Computed values

rutile SnO2 (P42/mnm), Bi on Sn's site, charge -1
functional: DFT (r2SCAN)
remark: such values missed their lab check, which had only other elements
initial-state chemical shift of the Sn 3d binding energy with respect to the defect-free host, averaged over 2 atoms located 3.3 Å from the center of the defect: -0.54 eV
initial-state chemical shift of the Sn 3d binding energy with respect to the defect-free host, averaged over 3 atoms located 3.8 Å from the center of the defect: -0.35 eV

alpha-SnO (P4/nmm), V_Sn, q = -2
functional: DFT (r2SCAN)
remark: such values missed their lab check, which had only other elements
initial-state chemical shift of the Sn 3d binding energy with respect to the defect-free host, averaged over 4 atoms located 3.5 Å from the center of the defect: -0.62 eV
initial-state chemical shift of the Sn 3d binding energy with respect to the defect-free host, averaged over 2 atoms located 3.7 Å from the center of the defect: -0.56 eV
mean Sn 3d BE shift vs. defect-free bulk in the initial-state approximation (2 atoms 3.8 Å from the defect centre, lower-valued of 2 groups at this distance): -0.55 eV
Sn 3d BE(defective) − BE(pristine), initial state only, 4-atom mean for the higher-valued of 2 kinds of site at 3.8 Å from the defect centre: -0.24 eV